Simulation summary

Formula & Space group & Functional & Remark & Formation energy referenced to the P-31m phases of SrBi$_2$S$_6$ and SrAs$_2$S$_6$ [meV per atom] \\
\hline
BiSrAsS$_6$ & P312 & rVV10 & doubtful: it includes the strain energy of another functional's geometry & 12.89 \\